r2SCAN gives C on Si's site next to C on Si's site in β-Si3N4 (space group P63/m) (charge -2, Cs symmetry, further mode above the host's phonon bands: the only one, largest on an N with 2 Si as neighbours) (remark: further local modes may be missing) a harmonic wavenumber of 1278 cm⁻¹.